Simulation summary

Crystal & Symmetry & System & Theory & Remark & Surface energy [J/m²] \\
\hline
La16TbIr15O48 & P1 & (01-1) surface & r²SCAN & - & 1.3 \\
orthorhombic NaPd2Pt6Si6 & Cmm2 & (011) surface & r²SCAN & - & 1.2 \\
orthorhombic Cu2NiTi & Pmmn & (211) surface, no spin & r²SCAN & - & 2.1 \\
tetragonal AlGaNa2O4 & I-4 & (301) surface & r²SCAN & - & 1.5 \\
monoclinic Ag2In2S6Si & Cc & (110) surface & r²SCAN+rVV10 & - & 0.5 \\
Ti5O & C2/c & (20-1) surface & r²SCAN & - & 2.3 \\
hexagonal AuBaBi & P63/mmc & (10-13) surface & r²SCAN+rVV10 & - & 0.7 \\
tetragonal Cu2HgO4 & I41/a & (110) surface & r²SCAN+U+rVV10 & may be polar & 1.5 \\